First-principles data

Experimentally, Cu0.8Ni0.2 (alloy) has a band gap of 0 eV (metallic, no gap). HISS predicts that NiCu4 (C2/m) has a computed band-gap energy of 0.00 eV.

LDA gives RhCu2 (C2/m) a computed band-gap energy of 0.00 eV.

PBEsol predicts that GaAl3P2As2 (Cmm2) has an ω_max(Γ) of the simulation cell of 417.8 cm^-1.

EAM (force field) predicts that TiTa2W3 (P4/mmm) has a bulk modulus K of 227 GPa.

LDA predicts that ZrSe2I2 (C2/m) (+2% (001) biaxial strain) has a mean atomic volume of 31.8 Å³ per atom.

WC gives CaCd2ZnSe4 (R3m) an orientationally averaged effective hole mass (harmonic average) of 0.470 m₀.

PBEsol predicts that HgCd3Se4 (P-43m) has a mean atomic volume of 28.3 Å³ per atom.

HSE06 predicts that Mg2Y3Al (P-3m1) has a formation energy per atom of -0.28 eV per atom.

Measurements on unstrained CdO (Fm-3m) find an optical gap of 2.3 eV (direct). BLYP predicts that CdO (Fm-3m) (+2.4% biaxial strain in the (001) plane, other dimensions held) has a computed band-gap energy of 0.00 eV.

PET-OMat-S (machine-learned potential) predicts that In3Al3NP5 (P3m1) (1.5 GPa) has a mean atomic volume of 21.4 Å³ per atom.

r2SCAN predicts that KCdAs (P4/nmm) has a mean atomic volume of 27.6 Å³ per atom.

HSE06 gives WAl3 (Pm-3m) (at the lattice parameters of TiAl3) (remark: doubtful: the k-mesh, or the interpolation on it, may be too coarse) a D(E) averaged from about 0.2 eV below to about 0.2 eV above E_F of 0.648 states/eV per atom and a mean Fermi velocity ⟨v_F⟩ of 4.549 10⁵ m/s.